First-principles data

At the r2SCAN meta-GGA level, a thin film exposing the (100) face of Ge1 Sb1 Ta1 (~7 Å thick, indexed on the ordered crystal's axes, outermost Ta replaced by V) shows a magnetic moment of 0.3 μB/atom.

According to r2SCAN meta-GGA, the MgZn2-type Mg2Eu(10-10) surface (5.4 Å slab) has a magnetic moment of 2.7 μB/atom.

At the WC level, the half-Heusler MnRhSb(110) surface (8.5 Å slab) shows a magnetic moment of 1.3 μB/atom.

At the r2SCAN meta-GGA level, a thin film exposing the (100) face of Ni5 Rh4 (~8 Å thick ({110} of the parent cubic lattice)) shows a magnetic moment of 1.0 μB/atom.

At the GGA-PBEsol level, tetragonal Fe1 Pd1 Pt4 in P4/mmm shows a magnetic moment of 0.6 μB/atom.

At the GGA-PBEsol level, hexagonal Al1 Mn3 Nb2 in P6_3/mmc shows a magnetic moment of 0.3 μB/atom.

According to DFT-LDA, a sheet of MnGa2S4 in R3m (2 layers) has a magnetic moment of 0.6 μB/atom.

At the r2SCAN meta-GGA level, KReCl4F2 in I4/mmm shows a magnetic moment of 0.2 μB/atom.

At the DFT-LDA level, the tetragonal Fe2 Np1 Si2(100) surface in I4/mmm (7.8 Å slab) (remark: doubtful) shows a magnetic moment of 0.4 μB/atom.

According to SCAN+rVV10, hexagonal Ag1 Dy1 Sn1 in P6_3mc has a magnetic moment of 1.6 μB/atom.

According to PBEsol+SOC, orthorhombic B2 Fe2 Os1 Zr1 in Cmmm has a magnetic moment of 0.4 μB/atom.

According to GGA-PBEsol, monoclinic Fe1 Mn5 Ni6 in C2/m (remark: doubtful) has a magnetic moment of 0.8 μB/atom.